Simulation summary

Formula  Space group  Theory  Result
rhombohedral Sn₄BiSb₂  R-3m  r2SCAN+rVV10  shortest Sn–Sb bond length 2.98 angstrom; shortest Sn–Bi bond length 3.11 angstrom
Ca3MnSc3Se8  R-3m  DFT (r2SCAN)  shortest Sc–Se bond length 2.73 angstrom; shortest Mn–Se bond length 2.75 angstrom; shortest Ca–Se bond length 2.90 angstrom